Simulation summary

| crystal | symmetry | theory | theoretical density [g/cm^3] | average nearest-neighbour interatomic distance [Å] | unit-cell parameter a [Å] | lattice constant c [Å] | average N-site bond length (4 nearest neighbors) [Å] |
|---|---|---|---|---|---|---|---|
| InGaN2 | P-4m2 | DFT-PBEsol | 6.627 | 2.014 | 3.337 | 4.784 | 2.056 |